r2SCAN+D4 predicts that bismuth selenobromide (BiSeBr) in Pnma has a conduction-band effective mass of 0.33 m₀.
rev-vdW-DF2 gives ScGe2SbTe5 in P3m1 (ε = +3.6% along [11-20], all other strain components zero) a mean nearest-neighbour (NN) spacing of 2.915 Å, a minimum first-shell distance around Te of 2.883 Å and a d_max from Te to its first coordination shell of 3.289 Å.
DFT-r2SCAN predicts that stishovite (SiO2) in P42/mnm (remark: doubtful: it includes the strain energy of another functional's geometry) has a total energy with respect to the Ima2 structure of 122.5 meV/atom.
DFT-PBE predicts that Ti3C2Si MAX phase (-0.8% (0001) biaxial strain) has a strain along the (0001) plane normal of 0.454 %.
DFT-PBEsol gives MnFePtNi in Pmmm (+2% (100) biaxial strain) (remark: not the ground state) a lattice parameter along the a axis of 3.545 Å, a unit cell dimension b of 3.701 Å, a c of 3.746 Å, a crystal density of 12.32 g cm⁻³, a mean nearest-neighbour (NN) spacing of 2.562 Å and a minimum first-shell distance around Fe of 2.562 Å.
DFT-PBEsol predicts that Si5Ge7 in Cm (at p = 1 GPa) has a lattice parameter along the a axis of 14.59 Å, a unit cell dimension b of 3.913 Å, a c of 9.362 Å, a crystal density of 4.195 g cm⁻³, a mean nearest-neighbour (NN) spacing of 2.389 Å and a minimum first-shell distance around Si of 2.368 Å.
RPBE gives YGaAl6O12 in P1 (in the YInAl6O12 lattice) a calculated smallest valence-to-conduction band gap at the same k-point of 3.705 eV.
SevenNet-l3i5+D3(BJ) (machine-learned potential) predicts that Ga4PN3 in P-43m (at p = 15 GPa) (remark: without LO-TO splitting) has a maximum zone-center phonon frequency (no LO-TO splitting) of 626 cm⁻¹.
CHGNet 0.3.0 (machine-learned potential) gives WZ aluminum arsenide (+3% (0001) biaxial strain) a ΔE vs. the undeformed cell of 8.844 meV/atom and a direction-averaged in-plane stress σ_ip (positive for tension) of 2.200 GPa.
SevenNet-0 (machine-learned potential) predicts that WAl3 in I4/mmm has a V/N of 15.0 Å³ per atom.
DFT-PBEsol gives AlAg in C2/m (+1% equibiaxial strain in (100), other strain components zero) a density of electronic states g(E) within roughly 0.2 eV on either side of the Fermi level of 0.377 states/eV per atom and an average v_F of 9.409 10⁵ m/s.
WC gives SrLa2HfO6 in P21/c a calculated smallest valence-to-conduction band gap at the same k-point of 4.558 eV.
DFT-PBEsol gives Ti3Mo3Co7 in R3m (-1.5% (11-20) biaxial strain) a density of electronic states g(E) within roughly 0.4 eV on either side of the Fermi level of 1.316 states/eV per atom, a ΔE vs. the undeformed cell of 8.228 meV/atom and a direction-averaged in-plane stress σ_ip (positive for tension) of -7.365 GPa.
DFT (LDA) predicts that Ba2ZnBiSb in Ima2 (+2.4% biaxial strain in the (100) plane, other dimensions held) has a hole effective mass (harmonic mean over directions) of 0.194 m₀, a ΔE vs. the undeformed cell of 11.64 meV/atom and a direction-averaged in-plane stress σ_ip (positive for tension) of 2.124 GPa.
DFT-PBEsol predicts that Nb4CAs3 in Pmmm has a calculated bandgap energy of 0.00 eV.
DFT-r2SCAN predicts that LaSr4 in R-3m has a calculated bandgap energy of 0.00 eV.
DFT-r2SCAN gives In in R-3m a crystal density of 5.829 g cm⁻³, a mean nearest-neighbour (NN) spacing of 2.900 Å, a lattice parameter along the a axis of 8.010 Å, a c of 21.19 Å and a first-shell ⟨d⟩ at the In site of 3.020 Å. In the lab, In (distorted fcc, I4/mmm) shows a density of 7.3 g/cm³.
MACE-MPA-0 (machine-learned potential) gives SnSiS4 in P-3m1 (remark: without LO-TO splitting) a maximum zone-center phonon frequency (no LO-TO splitting) of 401 cm⁻¹.
DFT-PBEsol gives InAlO3 in P63/mmc (-2% (0001) biaxial strain) a conduction-band effective mass of 0.28 m₀.
AM05 gives ScGaO3 in P63/mmc (ε = +2% along [0001], all other strain components zero) a calculated bandgap energy of 2.64 eV.
DFT-PBEsol predicts that Mn2PtNi5 in Cmmm (+1% uniaxial strain along [100]) has a magnetic moment of 1.16 Bohr magnetons per atom.
MACE-MPA-0 (machine-learned potential) gives YVAs2 in P4/mmm (-3% (001) biaxial strain) a ΔE vs. the undeformed cell of 26.11 meV/atom and a direction-averaged in-plane stress σ_ip (positive for tension) of -7.238 GPa.
DFT (LDA) predicts that In3BAs4 in Pm (+4.5% uniaxial strain along [010], other dimensions held) has a calculated bandgap energy of 0.00 eV.
EAM (force field) gives CoPt3Cu3 in Imm2 (+2.25% (001) biaxial strain) a V/N of 13.3 Å³ per atom.
DFT-PBEsol predicts that Ga5P2As3 in R3m has a conduction-band effective mass of 0.06 m₀.
PET-OMat-S (machine-learned potential) gives ZrNbN2 in P-3m1 a softest optical mode frequency at q = 0 (negative if unstable) of 134.3 cm⁻¹.
DFT-PBE gives CdMg in P-6m2 a density of electronic states g(E) within roughly 0.2 eV on either side of the Fermi level of 0.328 states/eV per atom, a Voigt–Reuss–Hill shear modulus of 14.63 GPa, an isotropic Young's modulus in the Voigt–Reuss–Hill (VRH) scheme of 39.30 GPa, a C11 of 54.56 GPa, a C12 of 33.31 GPa and a C13 of 30.91 GPa.
PET-OMat-S (machine-learned potential) gives HfMoCN in P3m1 a Voigt–Reuss–Hill shear modulus of 178.3 GPa, an isotropic Young's modulus in the Voigt–Reuss–Hill (VRH) scheme of 443.1 GPa, a C11 of 545.5 GPa, a C12 of 165.2 GPa, a C13 of 122.6 GPa and a C33 of 672.8 GPa.
DFT-PBEsol predicts that AgCuBr2 in P3m1 has a lattice parameter along the a axis of 4.063 Å, a c of 7.023 Å, a crystal density of 5.477 g cm⁻³ and a mean nearest-neighbour (NN) spacing of 2.477 Å.
DFT (LDA) predicts that SnC3Si in R3m (at p = 12 GPa) has a change in cell volume of -5.538 %.
DFT-PBE gives CdZnTe2 in P-4m2 a compression modulus of 40 GPa.
SevenNet-0 (machine-learned potential) gives HfZrO4 in Pmmn (+1% uniaxial strain along [100]) a ΔE vs. the undeformed cell of 0.687 meV/atom and a uniaxial stress (+ tensile, − compressive) of 1.912 GPa.